First-principles data

Crystal & Space group & Case & Method & Remark & Computed band gap [eV] \\
\hline
Ge$_{2}$N$_{2}$O & Cmc2$_{1}$ & - & PBEsol & - & 2.66 \\
Pb$_{3}$SnS$_{4}$ & C2/c & - & LDA & doubtful: the gap is so narrow that the bands may be crossed or inverted & 0.02 \\
thallium lead trichloride & Pnma & - & evGW0@PBEsol & - & 4.13 \\
CrGaSe$_{3}$ & P2$_{1}$/m & magnetic moments reversed on every other (010) plane & LDA & - & 0.66 \\